Calculated properties

When the band of the wag of NH2 bonded to Si (mixed with the Si-N stretch of NH2 bonded to Si; 4 modes per cell) at the reacting site before the step N-H* + MoO2Cl2 → N-MoO2Cl* + HCl on silicon (100)-(2×1) surface with one NH₂ group and one hydrogen atom per dimer and the groups lined up on one side of the row (1.2 nm² cell) is calculated with rev-vdW-DF2, the mean harmonic wavenumber weighted by IR intensity is 523 1/cm.
When a C-for-O substitution next to a Hf-for-Si substitution (CO–HfSi) in α-quartz silica (No. 154) (charge +1, C1 symmetry, local vibrational mode: the only one, mainly a stretch of O-C) is calculated with HSE06 at r²SCAN's lattice (remark: its lab check passed, but had no case like this), the wave number within the harmonic approximation is 1362 1/cm.
When a Ta-for-Hf substitution next to a H interstitial defect (Ta_Hf–Hᵢ) in monoclinic hafnium oxide (No. 14) (charge 0, C1 symmetry, local vibrational mode: the 2nd highest of 3) is calculated with RPBE at r²SCAN's lattice, the wave number within the harmonic approximation is 1245 1/cm.
When a Mg-for-Si substitution (MgSi) in beta-silicon nitride (No. 176) (charge -1, Cs symmetry, local vibrational mode: the 3rd highest of 3, mostly of atoms other than the defect's Mg, in a phonon gap) is calculated with RPBE at r²SCAN's lattice (remark: its lab check passed, but had no case like this; may lie within the host's longitudinal optical band), the wave number within the harmonic approximation is 763 1/cm.
When the band of the rock of CH2 bonded to C and N (mixed with the rock of CH3 bonded to C; rock of CH3 bonded to N; the higher in wavenumber of 2 such; 2 modes per cell) at the reacting site after the step Ge-H* + Hf(NEtMe)4 → Ge-Hf(NEtMe)3* + HNEtMe on H-passivated Ge(100)-2×1 surface made up of H–Ge–Ge–H dimers (1.3 nm² cell) is calculated with rev-vdW-DF2 (remark: the product may have lower forms), the mean harmonic wavenumber weighted by IR intensity is 1123 1/cm.
We ran r2SCAN meta-GGA on a P-for-Ga substitution (PGa) in beta-gallium oxide (charge +2, at a 4-fold site of Ga, Cs symmetry, local vibrational mode: the 4th highest of 4, mostly of atoms other than the defect's P) (remark: its lab check passed, but had no case like this) and found that its wave number within the harmonic approximation is 911 1/cm.